Simulation summary

At the r2SCAN+rVV10 level, the band of the bend of OH bonded to Si (mixed with the Si-O stretch of OH bonded to Si; motion of the slab's own bonds; one mode per cell) at the reacting site before the step O-SiMe3* + SiH(NMe2)3 → O-SiH(NMe2)2* + SiMe3(NMe2) (earlier: SiMe3(NMe2) binds at O-H and loses NMe2 as HNMe2) on hydroxylated α-cristobalite SiO₂(101) (single silanols, 4.9 OH/nm²) (cell area 1.6 nm²) (remark: such values missed their lab check in r2SCAN+rVV10) shows a harmonic wavenumber of 980 cm⁻¹.